tetragonal Hf0.5Zr0.5O2:Ge (P42/nmc, Ge at 6.25% of cations), epitaxially strained to the (111) plane of the polar phase at -2% biaxial strain, in its own lowest-energy orientation, single Hf15Zr15Ge2O64 SQS by HSE06 on r2SCAN+rVV10 geometries (remark: not checked against measurements; the tetragonal cell is distorted, and is tetragonal only on average) → computed band-gap energy (counting any defect levels) 5.77 eV
Al-doped polar orthorhombic Hf0.5Zr0.5O2 (Pca2₁) with Al on 6.25% of cation sites and charge-compensating vacancies on 1.56% of O sites, all stresses relaxed to zero, one SQS model Hf15Zr15Al2O63, homogeneous (not domain-wall) switching with polar and spacer layers swapped by HSE06 on r2SCAN+rVV10 geometries → computed band-gap energy (at the transition state) 5.27 eV
6.25 cat.% Sn-doped tetragonal Hf0.5Zr0.5O2 (P42/nmc) with 3.12% uncompensated O vacancies per O site, stress-free, Hf15Zr15Sn2O62 SQS supercell, one configuration by r2SCAN+rVV10 (remark: not checked against measurements) → computed band-gap energy (counting any defect levels) 3.19 eV
Y+Ta co-substituted ZrO2 with the tetragonal P42/nmc structure (cation-site fractions: 6.25% Y, 6.25% Ta), stress-free, Zr28Y2Ta2O64 SQS supercell, one configuration by HSE06 on r2SCAN+rVV10 geometries (remark: not checked against measurements) → computed band-gap energy (counting any defect levels) 5.51 eV
monoclinic (P21/c) HfO2 with Co on 9.38% of the cation sites and compensating vacancies on 4.69% of the O sites, stress-free, one quasi-random Hf29Co3O61 cell by r²SCAN (remark: not checked against measurements) → computed band-gap energy (counting any defect levels) 2.07 eV
Lu-substituted GaN in the rocksalt structure (Lu cation-site fraction 50%), stress-free, Ga24Lu24N48 SQS supercell, one configuration by HSE06 on r2SCAN+rVV10 geometries (remark: this method missed its lab check) → computed band-gap energy (counting any defect levels) 2.44 eV
P21/c HfO2 with 3.12% of the cations replaced by C, stress-free, Hf31CO64 SQS supercell, one configuration by HSE06 on r2SCAN+rVV10 geometries (remark: not checked against measurements) → computed band-gap energy (counting any defect levels) 5.62 eV
Ruddlesden–Popper Sr3Zr2O7 in Cmc21, orthorhombic by HSE06 on r2SCAN+rVV10 geometries → computed band-gap energy 5.40 eV
zinc blende Al0.83Sc0.17N in which O replaces 12.5% of the anions and 4.17% of the cation sites are vacant for charge compensation, stress-free, Al38Sc8N42O6 SQS supercell, one configuration by HSE06 on r2SCAN+rVV10 geometries (remark: this method missed its lab check) → computed band-gap energy (counting any defect levels) 4.00 eV
Al0.67Sc0.33N (wurtzite), La content 4.17% of cation sites, stress-free, Al30Sc16La2N48 SQS supercell, one configuration by GGA-PBEsol (remark: the same calculation in HSE06 missed its lab check) → computed band-gap energy (counting any defect levels) 2.78 eV
polar orthorhombic ZrO2 (No. 29) with Sr on 6.25% of cation sites, filling adjacent cation planes perpendicular to the b axis one after another, and compensating vacancies on 3.12% of O sites, Zr30Sr2O62 periodic cell, no epitaxial constraint, relaxed lattice by r²SCAN (remark: not checked against measurements) → computed band-gap energy (counting any defect levels) 3.93 eV
rock salt Al0.67Sc0.33N with Ca on 12.5% of the cation sites and compensating vacancies on 4.17% of the N sites, stress-free, one quasi-random Al26Sc16Ca6N46 cell by HSE06 on r2SCAN+rVV10 geometries (remark: this method missed its lab check) → computed band-gap energy (counting any defect levels) 2.19 eV
Pb-doped monoclinic Hf0.5Zr0.5O2 (P21/c) with Pb on 6.25% of cation sites and charge-compensating vacancies on 3.12% of O sites, stress-free, Hf15Zr15Pb2O62 SQS supercell, one configuration by HSE (remark: not checked against measurements) → computed band-gap energy (counting any defect levels) 4.02 eV
wurtzite Al0.75Sc0.25N with Y on 8.33% of the cation sites, stress-free, one quasi-random Al32Sc12Y4N48 cell, uniform polarization reversal through the layered hexagonal structure by HSE06 on r2SCAN+rVV10 geometries → computed band-gap energy (at the transition state) 2.84 eV
polar orthorhombic (Pca21) HfO2 with Al on 6.25% of the cation sites and compensating vacancies on 1.56% of the O sites, (001) film at -3% biaxial strain, one quasi-random Hf30Al2O63 cell, uniform polarization reversal through the tetragonal structure by HSE06 on r2SCAN+rVV10 geometries → computed band-gap energy (at the transition state) 5.70 eV
perovskite SrHfO3 with 1 Mg for Hf and 2 La for Sr in 8 formula units, lowest arrangement found, stress-free, space group P1 by DD-PBE0 on r2SCAN+rVV10 geometries (remark: not checked against measurements) → computed band-gap energy 6.24 eV
P21/c Hf0.5Zr0.5O2 co-doped with 3.12% Y and 3.12% Ga on the cation sublattice, charge-compensated by vacancies on 1.56% of O sites, stress-free, Hf15Zr15YGaO63 SQS supercell, one configuration by r2SCAN+rVV10 (remark: not checked against measurements) → computed band-gap energy (counting any defect levels) 4.11 eV
vacancy-compensated antipolar Pbca-HfO2 (3.12 cation% Al, 3.12 cation% Gd, 1.56% of O sites vacant), stress-free, Hf30AlGdO63 SQS supercell, one configuration by r2SCAN+rVV10 (remark: not checked against measurements; 4f levels left out) → computed band-gap energy (counting any defect levels) 4.65 eV
zinc-blende AlN co-doped with 2.08% Be on the cation sublattice and 2.08% O on the anion sublattice, stress-free, Al47BeN47O SQS supercell, one configuration by DFT-LDA (remark: the same calculation in HSE06 missed its lab check) → computed band-gap energy (counting any defect levels) 3.16 eV
Pca2₁ Hf0.5Zr0.5O2 with In on 12.5% and Ta on 12.5% of the cation sites, σ = 0, Hf12Zr12In4Ta4O64 SQS (one configuration), homogeneous P reversal through P4_2/nmc by HSE06 on r2SCAN+rVV10 geometries → computed band-gap energy (at the transition state) 5.39 eV
4-layer stack of BN in Ab Bc Ab Ba stacking, sites labeled bottom to top, uppercase for anions and lowercase for cations by DFT-LDA (remark: not checked against measurements) → computed band-gap energy 4.18 eV
orthorhombic Pca2_1 Hf0.5Zr0.5O2 with La and Al on 3.12% and 3.12% of the cation sites and compensating V_O on 1.56% of the O sites, σ = 0, Hf15Zr15LaAlO63 SQS (one configuration), homogeneous P reversal through P4_2/nmc by HSE06 on r2SCAN+rVV10 geometries (remark: the tetragonal structure is distorted) → computed band-gap energy (at the transition state) 5.25 eV
layered hexagonal phase of Al0.67Sc0.33N with a lanthanum cation fraction of 8.33%, constrained to stay flat, lattice-matched in plane to wurtzite (0001), biaxially strained by 0%, one SQS supercell (Al28Sc16La4N48) by DFT-LDA (remark: the same calculation in HSE06 missed its lab check) → computed band-gap energy (counting any defect levels) 1.00 eV
layered hexagonal AlN alloyed with Zn and Zr (8.33% and 8.33% of the cation sublattice, respectively), flat layers imposed, stress-free, Al40Zn4Zr4N48 SQS supercell, one configuration by HSE06 on r2SCAN+rVV10 geometries (remark: this method missed its lab check) → computed band-gap energy (counting any defect levels) 3.17 eV
AlN (wurtzite), Ga content 8.33% of cation sites, stress-free, Al44Ga4N48 SQS supercell, one configuration by HSE06 on r2SCAN+rVV10 geometries (remark: this method missed its lab check) → computed band-gap energy (counting any defect levels) 5.38 eV
layered hexagonal (held flat) AlN with B on 25% of the cation sites, with the dopants filling adjacent basal planes in turn, stress-free, Al36B12N48 cell by r²SCAN (remark: the same calculation in HSE06 missed its lab check) → computed band-gap energy (counting any defect levels) 3.51 eV
polar orthorhombic (Pca21) HfO2 with La on 6.25% of the cation sites and W on 3.12% of the cation sites, stress-free, one quasi-random Hf29La2WO64 cell, lowest unconstrained path found for polarization reversal in 32 formula units by HSE06 on r2SCAN+rVV10 geometries → computed band-gap energy (at the transition state) 4.36 eV
wurtzite ZnO co-doped with Na (4.17% of cation sites) and Ga (4.17% of cation sites), stress-free, Zn44Na2Ga2O48 SQS supercell, one configuration by DFT-LDA (remark: the same calculation in HSE06 missed its lab check) → computed band-gap energy (counting any defect levels) 0.80 eV
AbA BcB-stacked Janus bilayer WSSe (Se-W-S/S-W-Se), sites labeled bottom to top, uppercase for anions and lowercase for cations by DFT-LDA (remark: not checked against measurements) → computed band-gap energy 0.98 eV
antipolar orthorhombic (Pbca) ZrO2 with Ce on 6.25% of the cation sites, clamped to the polar phase's (111) plane at -1% biaxial strain, in its own lowest orientation, one quasi-random Zr30Ce2O64 cell by HSE06 on r2SCAN+rVV10 geometries (remark: not checked against measurements) → computed band-gap energy (counting any defect levels) 4.19 eV
180° domain boundary on (11-20) in wurtzite BeO, (11-20) armchair IDB, ε_xx = ε_yy = +4% with z ∥ c by r2SCAN+rVV10 (remark: not checked against measurements; small changes of the gap are unreliable) → computed band-gap energy (of a single domain, on the supercell's k-mesh) 7.67 eV, computed band-gap energy (with the walls, on the supercell's k-mesh) 7.57 eV, VBM energy measured from the VBM of a single domain 0.06 eV, CBM shift with respect to the single domain -0.04 eV
wurtzite ZnO with Cd on 50% of the cation sites, stress-free, one quasi-random Zn24Cd24O48 cell, uniform polarization reversal through the layered hexagonal structure by HSE06 on r2SCAN+rVV10 geometries → computed band-gap energy (at the transition state) 1.71 eV